gas-phase formation of TaH(CH3)2Cl2 and GeH3CH3 from Ta(CH3)3Cl2 and GeH4 via ligand exchange
functional: ωB97M-V//ωB97X-D3(BJ)
remark: not checked against measurements
enthalpy change from reactants to products at 298 K: 9.7 kJ/mol
reaction Gibbs energy ΔrG at 100 °C and 1 bar: 1.5 kJ/mol
reaction Gibbs energy ΔrG at 200 °C and 1 bar: -1.1 kJ/mol
reaction Gibbs energy ΔrG at 300 °C and 1 bar: -3.7 kJ/mol
reaction Gibbs energy ΔrG at 400 °C and 1 bar: -6.4 kJ/mol

amorphous In-Ga-Zn oxide (In:Ga:Zn = 1:4:1), O atom (bonded to 1 In and 2 Ga; 3.32 Å from the defect) at interstitial H (charge +1; as a hydroxyl; nearest metals Ga at 2.4 Å, Zn at 2.5 Å, Ga at 3.1 Å, Ga at 3.2 Å and Ga at 3.3 Å)
functional: LAK on r2SCAN geometries
remark: such values missed their lab check; a learned potential made the glass; includes a lasting rearrangement of the glass
nuclear quadrupole coupling constant C_Q of ¹⁷O: 4.49 MHz

HfZrO4 (HZO) (Pc), complex formed by a lanthanum atom occupying a zirconium lattice site and hydrogen in an interstitial position, polar orthorhombic phase, Hf and Zr in alternate (001) planes, charge +1, spin 1/2, about C1 symmetry, nucleus: La with 8 O at 2.30 to 2.91 Å and 1 H at 2.92 Å, part of the defect, 2.31 Å from the atom with the most spin
functional: DD-PBE0 on HSE06 geometries
remark: a lower, rearranged state exists
Voronoi spin population of the atom: 0.033 electrons

surface reaction Ni(CH2CHCH2)2(a) → Ni(CH2CHCH2)(a) + CH2CHCH2(a) on Si-terminated NiSi2(111) with Cl preadsorbed at 7.8 atoms nm⁻², slab cell with a surface area of 1.15 nm²
functional: RPBE//rev-vdW-DF2
remark: it may split as it lands; the surface itself rearranges; the layer rearranges into a higher form than its reference, and a lower one may exist
transition-state energy relative to the adsorbed reactant: 2.14 eV

HfO2 (Pca21), Mg on Hf's site, charge -1, spin 1/2, about C1 symmetry, nucleus: O with 3 Hf at 2.02 to 2.21 Å, 2.6 Å from the atom with the most spin
functional: HSE06
remark: this charge is never the stable one; the electron may be partly the host's own
a_iso(¹⁷O): -12.6 MHz
anisotropic ¹⁷O hyperfine coupling constant b (A∥ = a + 2b): -11.6 MHz
CQ(¹⁷O): 1.98 MHz
quadrupolar asymmetry parameter ηQ: 0.58
Voronoi spin population of the atom: 0.065 electrons
site-projected net spin of s character (PAW sphere): 0.002 electrons

amorphous HfO2 on amorphous InGaZnO4, Ga atom (bonded to 5 O at 1.88 to 2.05 Å; 2.4 Å from the defect's centre; 2.6 Å into the amorphous InGaZnO4 from the interface) at an O vacancy (charge +2; 0.9 Å into the amorphous InGaZnO4 from the interface) in a stack
functional: r2SCAN ΔSCF on HSE06 geometries
remark: atoms' shifts narrowly missed their lab check; one small model of the interface; includes a wider rearrangement of the stack
Ga 2p core-electron binding energy shift (ΔCEBE), zeroed at the interior average of the amorphous InGaZnO4 film without the defect: 0.39 eV

the aqueous oxidation of the Si-Si bond of SiH2(SiH3)-SiH3 (a cluster model of silicon) by HO2⁻, 4 further explicit waters, etchant at 1 mol/L, an alternative to the lowest path found, multistep oxidation
functional: PBE0-D3(BJ)/SMD//B3LYP-D4
remark: this method missed its lab check
ΔG‡(25 °C, largest rise from reactants or any earlier minimum): 57.3 kJ/mol

bare β-Mo2N(001), ordered monolayer of the thiol C4H10S (R-SH → RS* + ½ H2, R = butyl), 5.54 molecules per nm², 1 per cell
functional: rev-vdW-DF2
remark: this kind of calculation missed its lab check; r2SCAN+rVV10's magnetism here may be an artefact; such tilts were far too large
θ_tilt of the chains (vs surface normal): 23 degrees

SiGe (F-43m) with O replacing 1.56% of the Ge atoms (3.7×10²⁰ cm⁻³), ordered alloy, periodic array of neutral dopants, at the undoped r2SCAN lattice, site symmetry mm2, no spin-orbit coupling
functional: TASK on r2SCAN geometries
remark: not checked against measurements
shift of the lowest VBM sublevel (doped − undoped): -0.097 eV
Bloch spectral weight of the lowest level of the split VBM: 56 %
change in energy with doping of the next-to-lowest level arising from valence band edge splitting: 0.014 eV
SW of the 2nd-lowest VBM sublevel: 32 %
shift of the third-lowest valence-band-edge sublevel upon doping: 0.764 eV
spectral weight of level 3 (third-lowest in energy) of the split valence band edge: 8 %

TiSi2 (Cmcm), free-standing 1.14 nm thick (110) film, 20 atomic layers, both faces Si-terminated and cut 0.40 Å above the next Si layer, 300 K, current along [001], by projection on atomic spheres
functional: r2SCAN
fraction of the ballistic conductance carried by layer 1 from the top (Si): 5.0 %
fraction of the ballistic conductance carried by layer 2 from the top (Si): 2.6 %
fraction of the ballistic conductance carried by layer 3 from the top (Si): 4.2 %
fraction of the ballistic conductance carried by layer 4 from the top (Ti): 15.6 %
fraction of the ballistic conductance carried by layer 5 from the top (Ti): 11.5 %
fraction of the ballistic conductance carried by layer 6 from the top (Si): 0.9 %

bare anatase TiO2(101), surface Ti atom (bonded to 5 O, and to Cl of the adsorbate; 0.8 Å below the adsorbate-free surface's top heavy atom; one of 2 alike) beside intact adsorbed SiHCl3, coverage 0.86 per nm²
functional: r2SCAN on r2SCAN+rVV10 geometries
remark: at best metastable, as a reacted form is lower
ground-state partial charge on Ti from Bader analysis: 2.26 e
atoms-in-molecules (AIM) charge on Ti with the core vacancy present and its charge counted: 2.06 e

gaseous AsO(OH), name: hydroxooxoarsenic
functional: G0W0@ωB97X-D3(BJ)//ωB97X-D3(BJ)
remark: not checked against measurements
binding energy of occupied level 8, counted from the highest, with levels of like energy grouped: 29.5 eV
binding energy of occupied level 9, counted from the highest, with levels of like energy grouped: 32.1 eV

hydroxylated α-cristobalite SiO2(101) (single silanols, 4.9 OH/nm²), Si atom (in C6H15O6Si; bonded to 3 O, and to O of the surface) of the adsorbed product of the step O-Si(OEt)3* + O3 → O-Si(OEt)2(OCHMe-OOOH)* (earlier: Si(OEt)4 binds at O-H and loses OEt as EtOH), adsorbed at an areal density of 0.61/nm²
functional: r2SCAN ΔSCF on r2SCAN+rVV10 geometries
remark: not checked against measurements; the product may have lower forms
core-level Si 2p3/2 binding-energy shift (relative to Si bonded to 4 O in gaseous Si(OEt)4): 1.18 eV
initial-state part of the Si 2p3/2 shift (relative to Si bonded to 4 O in gaseous Si(OEt)4): 1.78 eV
final-state (screening) part of the Si 2p3/2 shift (relative to Si bonded to 4 O in gaseous Si(OEt)4): -0.60 eV

amorphous In-Ga-Zn-O (In:Ga:Zn = 3:1:1), O atom (bonded to 4 In; 3.78 Å from the defect) at an O vacancy with one H 2.9 Å away (charge -1; as H on metal; the missing O was bonded to 2 In, 1 Ga and 1 Zn; the metals nearest to the vacant site are In at 1.4 Å, Ga at 1.7 Å, In at 2.5 Å, Zn at 2.5 Å and In at 3.6 Å)
functional: HSE06 on r2SCAN geometries
remark: such values missed their lab check; a learned potential made the glass; metals trap two of the electrons, and in HSE06 such forms are almost never as stable as charge +1
nuclear quadrupole coupling constant C_Q of ¹⁷O: 2.40 MHz

gas-phase formation of Nb(C2H5)(CH3O)4 and Zn(C2H5)(CH3O) from Nb(CH3O)5 and Zn(C2H5)2 via ligand exchange
functional: ωB97M-V on a saddle from the learned potential OrbMol-v2
remark: not checked against measurements; DFT didn't confirm this saddle
electronic energy of the singlet transition state relative to the separated reactants: -51.3 kJ/mol

hexagonal gallium nitride, complex formed by an aluminum atom occupying a gallium lattice site and a calcium atom occupying a gallium lattice site, charge +1, spin 1, about C1 symmetry, nucleus: N with 3 Ga at 1.96 to 1.98 Å and 1 Ca at 2.26 Å, 3.84 Å from the atom with the most spin
functional: r2SCAN on HSE06 geometries
remark: in a test radical the isotropic part was over 25% off the all-electron value
isotropic hyperfine parameter A_iso of ¹⁴N: 18.0 MHz
¹⁴N anisotropic hyperfine constant b (A∥ = a + 2b): 13.3 MHz

the gas-phase protolysis RuCp2 + HBr → RuCpBr + CpH
functional: transition-state theory with Eckart tunneling on PBE0-D3(BJ)//ωB97X-D3(BJ)
remark: the same calculation in ωB97M-V missed its lab check on rates
log₁₀ of the second-order rate constant (cm³ molecule⁻¹ s⁻¹) in the infinite-pressure limit at 100 °C: -30.5
log₁₀ of the second-order rate constant (cm³ molecule⁻¹ s⁻¹) in the infinite-pressure limit at 200 °C: -26.3
log₁₀ of the second-order rate constant (cm³ molecule⁻¹ s⁻¹) in the infinite-pressure limit at 300 °C: -23.9
log₁₀ of the second-order rate constant (cm³ molecule⁻¹ s⁻¹) in the infinite-pressure limit at 400 °C: -22.2

monoclinic ZrO2 (P21/c), Cl on O's site next to interstitial O, charge +1, at a 3-fold site of O, C1 symmetry, local vibrational mode: the only one, mainly a stretch of O-O
functional: RPBE at r2SCAN's lattice
remark: its lab check passed, but had no case like this
harmonic wavenumber: 854 cm-1

added Y atom in a-TiSi, largest-void insertion with ionic relaxation, mean of the per-site values
functional: PBEsol on r2SCAN geometries
remark: the same calculation in r2SCAN missed its lab check; a learned potential made the glass; single hops understate the barrier to diffusion
smallest single-jump activation barrier: 2.45 eV
solution energy at the saddle point of the lowest-barrier hop, relative to bulk Y: 2.54 eV

amorphous In-Ga-Zn-O (In:Ga:Zn = 5:1:6), O atom (neighbours Zn at 1.90 Å (which has 4 O), In at 2.13 Å (6 O), In at 2.17 Å (6 O), In at 2.40 Å (6 O)), quenched structure 7, no defects
functional: r2SCAN
remark: not checked against measurements; a learned potential made the glass
O 1s binding energy shift in the initial-state approximation, relative to the O mean in the pristine film: -0.25 eV

non-crystalline In-Zn oxide of metal composition In:Zn = 2:1, O atom (bonded to 3 In and 1 Zn; 3.99 Å from the defect) at two interstitial H from a split H2 (charge 0; as one H on metal and a hydroxyl; the metals nearest to either H are Zn at 1.6 Å, Zn at 2.4 Å, In at 2.5 Å, Zn at 2.6 Å and In at 2.7 Å)
functional: HSE06 on r2SCAN geometries
remark: such values missed their lab check; a learned potential made the glass
nuclear quadrupole coupling constant C_Q of ¹⁷O: 2.08 MHz

non-crystalline In-Ga oxide of metal composition In:Ga = 2:1, O atom (bonded to 4 In; 3.12 Å from the defect) at an O vacancy (charge +2; the missing O was bonded to 4 In; nearest metals In at 2.3 Å, In at 2.4 Å, In at 2.5 Å, In at 2.8 Å and In at 3.0 Å)
functional: r2SCAN
remark: such values missed their lab check; a learned potential made the glass
nuclear quadrupole coupling constant C_Q of ¹⁷O: 3.99 MHz
ηQ: 0.43

product complex of the gas-phase ligand exchange BBr3 + Al(N(CH3)2)3 → BBr2N(CH3)2 + Al(N(CH3)2)2Br, singlet spin state
functional: ωB97X-D3(BJ)
distance between the B and Br atoms whose bond is broken in the reaction: 3.86 Å
B-Br MBO (bond broken on reaction): 0.00
distance between the Al and N atoms whose bond is broken in the reaction: 1.96 Å
Al-N MBO (bond broken on reaction): 0.64
d(B–N) for the bond formed by the reaction: 1.60 Å
bond order (Mayer) of the B–N bond formed on going from reactants to products: 0.88

non-crystalline Ga-Zn oxide of metal composition Ga:Zn = 1:1, O atom (bonded to 1 Ga and 2 Zn; 1.47 Å from the defect) at interstitial H (charge -1; as a hydroxyl; nearest metals Ga at 2.3 Å, Zn at 2.4 Å, Zn at 2.6 Å, Zn at 2.7 Å and Zn at 2.9 Å)
functional: LAK on r2SCAN geometries
remark: such values missed their lab check; a learned potential made the glass; metals trap two of the electrons
nuclear quadrupole coupling constant C_Q of ¹⁷O: -4.20 MHz

thermal ALD cycle Co2(CO)8 → purge → Si2Cl6 → purge → H2 → purge for CoSi2 on the Co/Si-terminated (110) surface of CoSi2, doses: 10 Pa for 2 s then 100 Pa for 10 s then 100 Pa for 10 s, with 5 s purges
functional: a mean-field microkinetic model on RPBE//rev-vdW-DF2 (worse than guessing on published processes)
remark: this model missed its lab check; growth from the precursor alone may be false; the model has no sink for the precursor's carbon, so any that stays limits growth; no growth of CoSi2; that may be false, as this functional puts deposition too far uphill; not yet steady
net GPC (Co, 100 °C): 0.015 atoms/nm²
net GPC (Si, 100 °C): 0.00 atoms/nm²

2×2-reconstructed InN(0001) with N adatoms and H termination outside the reaction site, reaction C2H5* + H* → C2H6(g) (recombinative desorption) at an adatom and the nearest rest atom (N-C2H5 and In-H), in-plane supercell area 1.30 nm²
functional: transition-state theory on rev-vdW-DF2//r2SCAN+rVV10
remark: r2SCAN+rVV10 missed its lab check on barriers
log₁₀ of the first-order rate constant for barrier crossing at 400 °C, in s⁻¹: -12.5
log₁₀ of the first-order rate constant for barrier crossing at 550 °C, in s⁻¹: -7.6
log₁₀ of the first-order rate constant for barrier crossing at 700 °C, in s⁻¹: -4.2

amorphous In-Ga oxide (In:Ga = 1:2), Ga atom (bonded to 5 O; 3.20 Å from the defect) at an O vacancy holding one H (charge -1; as H on metal; the missing O was bonded to 1 In and 2 Ga; nearest metals Ga at 1.6 Å, In at 1.7 Å, Ga at 2.1 Å, Ga at 3.2 Å and Ga at 3.8 Å)
functional: LAK on r2SCAN geometries
remark: such values missed their lab check; a learned potential made the glass; metals trap two of the electrons, and in HSE06 such forms are almost never as stable as charge +1
⁷¹Ga NMR quadrupolar coupling parameter C_Q: 16.6 MHz

clean Rh(111), ordered monolayer of the phosphonic acid C12H24F3O3P (R-PO(OH)2 → RPO3H* + ½ H2, R = 12,12,12-trifluorododecyl), packing density 4.6 molecules/nm², 2 per supercell
functional: optB88-vdW on rev-vdW-DF2 geometries
remark: not checked against measurements; noisy by about 0.05 eV
substrate workfunction (WF) before SAM deposition: 5.47 eV

amorphous In-Ga oxide (In:Ga = 1:5), O atom (bonded to 2 In and 1 Ga; 3.09 Å from the defect) at an O vacancy holding two H (charge +2; as one H on metal and a hydroxyl; the missing O was bonded to 3 Ga; nearest metals Ga at 1.9 Å, Ga at 1.9 Å, Ga at 3.1 Å, Ga at 3.8 Å and Ga at 3.9 Å)
functional: r2SCAN
remark: not checked against measurements; a learned potential made the glass; without the cell's charged background, about 0.2 eV higher per unit of positive charge; with the core hole its sign may differ
O 1s binding energy shift in the initial-state approximation, relative to the O mean in the pristine film: 0.22 eV
initial-state O 1s core-level shift (CLS) from the same atom's binding energy in the pristine structure: 0.12 eV

Ru (ruthenium) (P63/mmc), ordered substitutional alloy with Hf occupying 1/16 of the Ru sites, modeled as electrically neutral Ru15Hf in a P-6m2 cell
functional: RPBE
average lattice constant a (per host unit cell): 2.755 Å
average lattice parameter c referred to the host unit cell: 4.372 Å

rhombohedral lanthanum aluminate (R-3c), complex formed by a fluorine atom occupying an oxygen lattice site and a lanthanum vacancy, ground-state configuration in each charge state
functional: HSE06
remark: not checked against measurements
double acceptor level (−1/−2) above Ev: 0.63 eV

a-InGaZnO4 at a low density of 5.24 g/cm³, O atom (bonded to 2 In and 1 Zn; 2.08 Å from the defect) at an O vacancy with one H 3.7 Å away (charge -1; as H on metal; the missing O was bonded to 1 In and 2 Zn; the metals nearest to the vacant site are In at 1.7 Å, Zn at 1.8 Å, Zn at 1.9 Å, Zn at 2.5 Å and Zn at 3.2 Å)
functional: HSE06 on r2SCAN geometries
remark: such values missed their lab check; a learned potential made the glass; metals trap two of the electrons, and in HSE06 such forms are almost never as stable as charge +1
nuclear quadrupole coupling constant C_Q of ¹⁷O: 3.04 MHz